DFT results

With PET-OMat-S (machine-learned potential), we obtain for a (1 0 0)-oriented surface of TiCoNiZn (I-4m2) (5.8 Å thick film) a surface energy σ of 2.0 J/m2.
With PBEsol, we obtain for Fe5Ga2Al (I4/mmm) a C13 of 164.9 GPa, a C33 of 245.2 GPa, a C44 of 137.3 GPa, a largest local spin magnetic moment μ<sub>spin</sub> of 2.443 Bohr magnetons and a Voigt-Reuss-Hill Poisson ratio ν<sub>VRH</sub> of 0.323.
With PBEsol, we obtain for a neutral Se vacancy (site 1 of 8) in Cd5Zn3Se8 (P3m1) (48-atom cell) a calculated largest gap near E<sub>F</sub> of 0.666 eV and a calculated gap between the highest occupied and lowest unoccupied levels of 0.666 eV.
With OFR2, we obtain for Hf<sub>2</sub>SiGeO<sub>8</sub> (I-4m2) a conduction-band effective mass of 0.56 mₑ.
With HSE06, we obtain for Zn at the Nb position (ZnNb) in L12 NbIr<sub>3</sub> (substituted fraction x = 1/8) a density of states N(E) averaged over approximately E<sub>F</sub> ± 0.4 eV of 0.316 states/eV per atom.
Calculations on Sr substituting for Ca (next to 6 Au and 2 Pd) in Ca6PdAu5 (C2/m) (1 in 18) with r2SCAN yield a ΔE<sub>sub</sub> of 0.2 eV.
Calculations on a (010) surface slab of Ta<sub>3</sub>Al (thickness: approx. 10 Å, indexing: ordered cell) with TM yield a density of states N(E) averaged over approximately E<sub>F</sub> ± 0.2 eV of 0.888 states/eV per atom.
Calculations on Ag at the Pd position (AgPd) in ScPdNiSi<sub>3</sub> (C2/m) (substituted fraction x = 1/8) with HSE06 (remark: doubtful: it includes the strain energy of another functional's geometry) yield a ΔE<sub>sub</sub> of 1.9 eV.
Calculations on a (0 1 0)-oriented surface of Mg<sub>3</sub>SSe<sub>2</sub> (Immm) (10.7 Å thick film) with HISS yield a calculated minimum direct band gap of 3.816 eV.
Calculations on a (11-20)-oriented surface of SrPb<sub>2</sub>Te<sub>3</sub> (P-3m1) (11.5 Å thick film) with HSE06 yield an ionisation energy of 4.7 eV.
With BLYP, we obtain for the (100) surface of Ni5Al3 (Pbam) (9.9 Å film) a density of states N(E) averaged over approximately E<sub>F</sub> ± 0.2 eV of 0.537 states/eV per atom.
With PBEsol, we obtain for a (10-11)-oriented surface of hexagonal diamond Si (H-terminated 7.3 Å slab) a surface formation energy with respect to the bulk and H<sub>2</sub> molecules of 0.319 J/m2.
Calculations on Ru<sub>7</sub>CoAl<sub>8</sub> (Cmmm) with AM05 yield a density of states N(E) averaged over approximately E<sub>F</sub> ± 0.4 eV of 0.752 states/eV per atom.
With r2SCAN, we obtain for a neutral Ti antisite on the Ir site (TiIr) in MgTiIrRh (F-43m) (32-site supercell, all Δμ = 0 relative to the elemental phases) a formation energy of 3.0 eV.
With PBEsol, we obtain for Pb at the vanadium position (Pb<sub>V</sub>) in Cr3Si-type V<sub>3</sub>Pt (substituted fraction x = 1/24) a ΔE<sub>sub</sub> of 2.2 eV.
With PBEsol, we obtain for Na2AgCl3 (I4/mmm) a reciprocal of the direction-averaged inverse hole effective mass of 0.685 mₑ, a G<sub>VRH</sub> of 13.70 GPa, a Young's modulus (Voigt–Reuss–Hill average) of 36.36 GPa, a C11 of 51.59 GPa and a C12 of 31.41 GPa.